magnesium selenate [No. 63], on the lattice of MgSO4 / HSE06@PBE / theoretical band gap: 5.2 eV
hafnium zirconate [No. 164] / HSE06@PBE / theoretical band gap: 6.0 eV
Li2 Pb1 Rb1 Se4 [No. 107] / LDA / theoretical band gap: 0.0 eV
Al2 Ga1 In1 O6 [No. 8], +4.5% biaxial strain in the (100) plane / HSE06@PBE / theoretical band gap: 4.2 eV
Cd1 S4 Sc2 [No. 227] / HSE06 / theoretical band gap: 2.0 eV; vs lab value: band gap 2.3 eV (spinel)
Al1 Ga1 P1 Sb1 [No. 160] / HSE06@PBE / theoretical band gap: 0.9 eV
Cd1 Mg1 Te2 [No. 115], +2.4% uniaxial strain along [001], other dimensions held / PBE0@PBE / theoretical band gap: 2.8 eV
In2Al2N3As [Cm], +2.4% uniaxial strain along [010] / PBE / theoretical band gap: 0.0 eV
O5 Sn1 W1 [No. 107] / HSE06@PBE / theoretical band gap: 4.0 eV
C1 N1 Zr2 [No. 12] / PBE / theoretical band gap: 0.0 eV
TlI-type AgCl [Cmcm] / HSE06@PBE / theoretical band gap: 1.8 eV; vs lab value: AgCl (Fm-3m): band gap 3.25 eV (0 K, indirect)
Ge3 Pb1 [No. 8] / PBE+SOC / theoretical band gap: 0.0 eV
Zr2In3Al3 [P-4m2] / PW91 / theoretical band gap: 0.0 eV
berlinite aluminum orthophosphate [No. 152] / HSE03 / theoretical band gap: 7.2 eV; vs lab value: AlPO4 (phase not stated): optical gap 8.1 eV
FeCo2 [P-6m2], +2.4% biaxial strain in the (0001) plane / LDA / theoretical band gap: 0.0 eV
double perovskite Ba2MgWO6 [Fm-3m], +0.8% biaxial strain in the (001) plane / HSE06@PBE / theoretical band gap: 4.6 eV
Ca1 Cd1 Ge2 Li4 [No. 166], +2% biaxial strain in the (0001) plane / PBEsol / theoretical band gap: 0.0 eV
Mg1 Sr1 [No. 221] / PBE / theoretical band gap: 0.0 eV
aluminium nitride [No. 187] / HSE06@PBE / theoretical band gap: 1.3 eV; vs lab value: AlN (phase not stated): band gap 6.2 eV (298 K, second group's measurement, ±0.1 eV, optical absorption)
Cu1 K1 N2 V1 [No. 115] / PBEsol / theoretical band gap: 0.0 eV
ZrTiSi4 [F222] / optB88-vdW / theoretical band gap: 0.0 eV
B1 In1 N1 P1 [No. 187] / HSE06@PBE / theoretical band gap: 1.3 eV
Ge1 O4 Sn1 [No. 65], +1.8% shear strain between [001] and [010] / HSE06@PBE / theoretical band gap: 2.8 eV
Al1 Co1 N2 Ti4 [No. 187], at 1.5 GPa / LDA / theoretical band gap: 0.0 eV
SnSi3C2Ge2 [Cmm2], at 7.5 GPa / GFN1-xTB (tight binding) / theoretical band gap: 0.0 eV
GeSi7 [Amm2], -0.5% uniaxial strain along [001] / HSE06 / theoretical band gap: 1.1 eV
InAlO3 [R32], on the lattice of GaAlO3 / HSE06@PBE / theoretical band gap: 5.5 eV
Bi1 Sb1 Se1 Te2, 2D sheet / LDA (VWN) / theoretical band gap: 0.6 eV
Ge1 O12 Si1 Sn2 Zn4 [No. 146] / HSE06@PBE / theoretical band gap: 3.3 eV
S3 Se3 Sn4 Te2, 2D sheet / LDA / theoretical band gap: 0.0 eV
Cu2 Hg1 S4 Ti1 [No. 121] / PBE / theoretical band gap: 0.3 eV
ScTaO4 [Pnc2], +1.6% uniaxial strain along [001], other dimensions held / HSE06+D3(BJ) / theoretical band gap: 5.2 eV